{"formula": "TiCoSi", "sg": "Pnma", "case": "uniaxial strain ε = +1% along [100]", "xc": "r2SCAN meta-GGA", "density of states within about 0.4 eV of the Fermi level [states/eV per atom]": 0.704, "energy relative to the unstrained cell [meV/atom]": 0.813, "uniaxial stress, positive in tension [GPa]": 2.492}
{"formula": "Ru2PdNiSiGe3", "sg": "Cm", "xc": "N12", "density of states within about 0.4 eV of the Fermi level [states/eV per atom]": 0.390}